Crystal, Space group, System, Theory, Mean outward NN displacement Δr around the defect [Å], Maximum host-atom displacement [Å]
SnSi3, P-4m2, "neutral Si vacancy (next to 2 Si and 2 Sn), 32-atom cell", PBE, -0.183, 0.453
In4Sb3As, P-43m, "neutral In vacancy, 32-atom cell", PBE, -0.400, 0.455
Cd2SSe, P-4m2, "neutral Se vacancy, 32 atoms per supercell", r²SCAN, -0.462, 0.463
hexagonal lanthanum oxide, P-3m1, "neutral O vacancy (4-fold site), 30 atoms per supercell", PBE, 0.077, 0.117
L12 Pt3Fe, -, "neutral Fe vacancy, 32 atoms per supercell", PBEsol, -0.010, 0.010
ScInO3, R32, "neutral Sc vacancy, 40-atom cell", PBE, 0.229, 0.319
SnGeO2, P4/nmm, "neutral O vacancy (next to 4 Ge), 32-atom cell", rev-vdW-DF2, -0.004, 0.059
LiCo3O6, C2/m, "neutral Co vacancy (site 1 of 2), 30 atoms per supercell", PBEsol, 0.131, 1.581
SnOS, P213, "neutral S vacancy, 24 atoms per supercell", PBEsol, -0.106, 0.284
CdSnSb2, P3m1, "neutral Sb-on-Sn antisite, 36 atoms per supercell", PBEsol, 0.055, 0.103
Al5P2As3, Cm, "neutral Al vacancy (site 2 of 5), 30 atoms per supercell", PBEsol, -0.191, 0.291
YSc2Al2N5, R3m, "neutral Al vacancy (site 1 of 2), 40-atom cell", PBEsol, 0.117, 0.134
YAlSi, Cmcm, "neutral Al-on-Y antisite, 36 atoms per supercell", r²SCAN, -0.032, 0.134
Hf4N3, I4/mmm, "neutral N vacancy (site 2 of 2), 35 atoms per supercell", r²SCAN, 0.007, 0.032
TiHfCN, R-3m, "neutral N-on-C antisite, 32 atoms per supercell", PBEsol, 0.007, 0.021
Al2Cu, Pmmm, "neutral Al vacancy (next to 10 Al and 2 Cu), 36 atoms per supercell", PBEsol, -0.052, 0.097